First-principles data

B8 aluminium phosphide by r2SCAN → unit-cell edge length a 3.594 Å, length of lattice vector c 5.717 Å, calculated density 3.010 g/cm³, mean nearest-neighbour distance 2.520 Å [observed: AlP (zincblende, F-43m): density 2.42 g/cm³ (298 K)]
Mn$_{2}$Ge (P6$_{3}$/mmc), -0.5% biaxial strain in the (0001) plane by r2SCAN → unit-cell edge length a 4.225 Å, length of lattice vector c 5.290 Å, calculated density 7.413 g/cm³, mean nearest-neighbour distance 2.508 Å, shortest Ge–neighbor distance in the first coordination shell 2.439 Å, longest Ge bond length in the first coordination shell 2.775 Å
Al$_{3}$B$_{4}$N$_{7}$ (R3m), at 2.5 GPa by r2SCAN → unit-cell edge length a 2.800 Å, length of lattice vector c 48.13 Å, calculated density 3.387 g/cm³, mean nearest-neighbour distance 1.615 Å, shortest Al–neighbor distance in the first coordination shell 1.781 Å, longest Al bond length in the first coordination shell 1.868 Å
InGa$_{4}$N$_{2}$As$_{3}$ (R3m), at 1.5 GPa by r2SCAN → unit-cell edge length a 3.718 Å, length of lattice vector c 46.62 Å, calculated density 5.770 g/cm³, mean nearest-neighbour distance 2.208 Å, shortest As–neighbor distance in the first coordination shell 2.342 Å, longest As bond length in the first coordination shell 2.532 Å
ordered Sc$_{0.5}$In$_{0.25}$Al$_{0.25}$N (R$\bar{3}$m), -1% uniaxial strain along [0001] by PBEsol → unit-cell edge length a 3.148 Å, length of lattice vector c 30.03 Å, calculated density 5.562 g/cm³, mean nearest-neighbour distance 2.183 Å, shortest Al–neighbor distance in the first coordination shell 2.131 Å, longest Al bond length in the first coordination shell 2.131 Å
CsLiGeF$_{6}$ (P312), -1.5% biaxial strain in the (0001) plane by HSE06 → unit-cell edge length a 5.151 Å, length of lattice vector c 6.573 Å, calculated density 3.589 g/cm³, mean nearest-neighbour distance 1.960 Å, shortest F–neighbor distance in the first coordination shell 1.804 Å, longest F bond length in the first coordination shell 1.804 Å
ordered In$_{0.5}$Al$_{1.5}$NAs (P3m1) by PBEsol → unit-cell edge length a 3.644 Å, length of lattice vector c 12.13 Å, calculated density 4.446 g/cm³, mean nearest-neighbour distance 2.162 Å, shortest N–neighbor distance in the first coordination shell 1.880 Å, longest N bond length in the first coordination shell 2.179 Å
BiSc3S2Te4 (R3m) by r2SCAN+D3(BJ) → unit-cell edge length a 4.065 Å, length of lattice vector c 59.05 Å, calculated density 5.414 g/cm³, mean nearest-neighbour distance 2.780 Å
YMoGe (P4/nmm) by r2SCAN → unit-cell edge length a 3.922 Å, length of lattice vector c 7.760 Å, calculated density 7.165 g/cm³, mean nearest-neighbour distance 2.762 Å
V-phase Sc$_{2}$AlSi$_{2}$ by r2SCAN → unit-cell edge length a 6.578 Å, length of lattice vector c 4.005 Å, calculated density 3.316 g/cm³, mean nearest-neighbour distance 2.546 Å
AuAlS2 (C2/c), -0.75% biaxial strain in the (001) plane by r2SCAN → unit-cell edge length a 14.40 Å, lattice constant b 3.528 Å, length of lattice vector c 6.175 Å, calculated density 6.354 g/cm³, mean nearest-neighbour distance 2.332 Å, shortest Al–neighbor distance in the first coordination shell 2.363 Å
cesium nitrate (CsNO$_{3}$) (Pmmn), +1% biaxial strain in the (100) plane by r2SCAN → unit-cell edge length a 5.552 Å, lattice constant b 6.234 Å, length of lattice vector c 5.137 Å, calculated density 3.641 g/cm³, mean nearest-neighbour distance 1.645 Å, shortest N–neighbor distance in the first coordination shell 1.254 Å [observed: unstrained CsNO3 (hexagonal, P31): density 3.69 g/cm³]
MoTiCN (R3m), at 7.5 GPa by r2SCAN → unit-cell edge length a 3.008 Å, length of lattice vector c 14.96 Å, calculated density 7.218 g/cm³, mean nearest-neighbour distance 2.105 Å, ⟨d⟩ from the Mo site to its 6 NNs 2.168 Å
NaInTe$_{2}$ (P$\bar{4}$m2) by HSE06 → unit-cell edge length a 4.519 Å, length of lattice vector c 7.501 Å, calculated density 4.261 g/cm³, mean nearest-neighbour distance 2.876 Å
HfTiSnO$_{6}$ (P312), at 4.5 GPa by r2SCAN → unit-cell edge length a 5.141 Å, length of lattice vector c 4.410 Å, calculated density 7.257 g/cm³, mean nearest-neighbour distance 1.982 Å, shortest Sn–neighbor distance in the first coordination shell 2.078 Å, longest Sn bond length in the first coordination shell 2.078 Å
Ta$_{4}$ZrNbW$_{2}$Co$_{4}$ (Amm2), -0.75% biaxial strain in the (001) plane by r2SCAN → unit-cell edge length a 4.923 Å, lattice constant b 8.611 Å, length of lattice vector c 8.574 Å, calculated density 13.81 g/cm³, mean nearest-neighbour distance 2.540 Å, shortest Nb–neighbor distance in the first coordination shell 2.590 Å
Zr$_{2}$AuZn (P4/mmm) by r2SCAN → unit-cell edge length a 3.131 Å, length of lattice vector c 7.748 Å, calculated density 9.721 g/cm³, mean nearest-neighbour distance 2.922 Å
ordered Hf$_{0.5}$Ti$_{0.5}$Nb$_{4}$ (Cmmm), +3% biaxial strain in the (010) plane by PBEsol → unit-cell edge length a 4.784 Å, lattice constant b 22.34 Å, length of lattice vector c 3.365 Å, calculated density 8.954 g/cm³, mean nearest-neighbour distance 2.757 Å, shortest Nb–neighbor distance in the first coordination shell 2.708 Å
Ba$_{2}$TiNbO$_{6}$ (Fm$\bar{3}$m) by r2SCAN → unit-cell edge length a 8.097 Å, calculated density 6.398 g/cm³, mean nearest-neighbour distance 2.189 Å, shortest Ti–neighbor distance in the first coordination shell 2.019 Å, longest Ti bond length in the first coordination shell 2.019 Å
chalcopyrite BeGeN$_{2}$ by r2SCAN → unit-cell edge length a 4.182 Å, length of lattice vector c 8.439 Å, calculated density 4.934 g/cm³, mean nearest-neighbour distance 1.796 Å, shortest Be–neighbor distance in the first coordination shell 1.774 Å, longest Be bond length in the first coordination shell 1.774 Å
manganese niobate (MnNb$_{2}$O$_{6}$) (C2/m) by HSE06 → unit-cell edge length a 9.880 Å, lattice constant b 3.766 Å, length of lattice vector c 6.799 Å, calculated density 4.886 g/cm³, mean nearest-neighbour distance 1.874 Å, β (conventional cell) 115.2 degrees [observed: MnNb2O6 (columbite, Pbcn): density 5.316 g/cm³ (X-ray density)]
Ba2SrPbSe4 (P2/m), +0.75% biaxial strain in the (001) plane by r2SCAN → unit-cell edge length a 7.929 Å, lattice constant b 4.590 Å, length of lattice vector c 7.852 Å, calculated density 5.466 g/cm³, mean nearest-neighbour distance 3.197 Å, shortest Ba–neighbor distance in the first coordination shell 3.285 Å
ZrRhPdCu (Pmmm) by r2SCAN → unit-cell edge length a 3.672 Å, lattice constant b 3.931 Å, length of lattice vector c 4.172 Å, calculated density 10.04 g/cm³, mean nearest-neighbour distance 2.690 Å
NdInOSe$_{2}$ (P4/nmm), at 1.5 GPa by PBEsol → unit-cell edge length a 3.967 Å, length of lattice vector c 13.10 Å, calculated density 6.979 g/cm³, mean nearest-neighbour distance 2.484 Å, shortest O–neighbor distance in the first coordination shell 2.302 Å, longest O bond length in the first coordination shell 2.302 Å